First-principles data

Within r2SCAN+U, Pb2MnWO6 (Fm-3m) is found to have a formation energy of -1.8 eV per atom.
NaGe₂N₃ (Cmc2₁) was studied in r2SCAN meta-GGA, where its formation energy equals -0.3 eV per atom.
Zr₈C₄O₃ (R-3m) was studied in r2SCAN meta-GGA, where its formation energy equals -1.8 eV per atom.
Zn2Ta2O7 (C2/m) was studied in r2SCANh, where its formation energy equals -2.5 eV per atom.
Sc2MoO6 (P42/mnm) was studied in r2SCANh, where its formation energy equals -3.1 eV per atom.
Within r2SCAN meta-GGA, Cu₅Au₃ (Cmmm) is found to have a formation energy of 0.0 eV per atom.
Within r2SCAN+rVV10, CdMoN₂ (P6₃mc) is found to have a formation energy of -0.3 eV per atom.
Within r2SCANh, Na2PdSe2 (Cmc21) is found to have a formation energy of -1.0 eV per atom.
Sr₃IrO₆ (P2₁/c) was studied in r2SCAN+rVV10, where its formation energy equals -2.3 eV per atom.
K₇Au₃O₂ (I4/mmm) was studied in r2SCAN meta-GGA, where its formation energy equals -0.7 eV per atom.
Rb2BaNb2O7 (I4/mmm) was studied in r2SCAN meta-GGA, where its formation energy equals -2.9 eV per atom.
Au₂Ge (Cmmm) was studied in r2SCAN meta-GGA, where its formation energy equals 0.2 eV per atom.
CoB (cobalt monoboride) (Pnma) was studied in r2SCAN+rVV10, where its formation energy equals -0.3 eV per atom.
MnSi₂ (manganese disilicide) (P4/mmm) was studied in r2SCAN meta-GGA, where its formation energy equals -0.2 eV per atom.
Within r2SCAN meta-GGA, Ti₇PtAl₂₄ (P4/mmm) is found to have a formation energy of -0.4 eV per atom.
Within r2SCAN meta-GGA, MnTe2 (Pnnm) is found to have a formation energy of -0.4 eV per atom. In experiments on MnTe2 (Pa-3), the formation enthalpy is -30 kcal/mol (298 K).
Cd₁₅NiO₁₆ (Im-3m) was studied in HSE06 hybrid DFT, where its formation energy equals -1.0 eV per atom.
Within r2SCAN meta-GGA, YFe6Ga6 (Immm) is found to have a formation energy of -0.3 eV per atom.
Within r2SCAN+U, Sr₈CaCu₇F₃₂ (Immm) is found to have a formation energy of -3.2 eV per atom.
ordered AgIn₀.₅Ga₀.₅O₂ (P-3m1) was studied in r2SCAN meta-GGA, where its formation energy equals -1.3 eV per atom.
Lu24Cu7CoO48 (P-1) was studied in r2SCAN+U, where its formation energy equals -3.1 eV per atom.
Within r2SCAN+rVV10, CuIn₁₅Sb₈P₈ (C2) is found to have a formation energy of -0.2 eV per atom.
Within r2SCAN+U, K2Ti8O17 (C2/m) is found to have a formation energy of -3.2 eV per atom.
Within r2SCAN+U+rVV10, ZnMn₂O₆ (P-31m) is found to have a formation energy of -1.5 eV per atom.
ordered AgIn₀.₁₂₅Al₀.₈₇₅O₂ (P-3m1) was studied in HSE06 hybrid DFT, where its formation energy equals -1.9 eV per atom.
Within HSEsol, NiAs-type beryllium selenide is found to have a formation energy of -0.5 eV per atom.
Within r2SCAN meta-GGA, Ge₃Te₄ (R-3m) is found to have a formation energy of 0.0 eV per atom.
Within r2SCAN meta-GGA, Cu2CdSiTeS3 (Cm) is found to have a formation energy of -0.5 eV per atom.
BaB2S4 (Cc) was studied in r2SCAN+rVV10, where its formation energy equals -1.2 eV per atom.
Within r2SCAN meta-GGA, Mn₁₂Ge₅ (C2/m) is found to have a formation energy of -0.1 eV per atom.
ZrFe₅Si₃ (Pnma) was studied in r2SCAN meta-GGA, where its formation energy equals -0.4 eV per atom.
Within r2SCAN meta-GGA, CaIrAl₄Si₂ (P4/mmm) is found to have a formation energy of -0.6 eV per atom.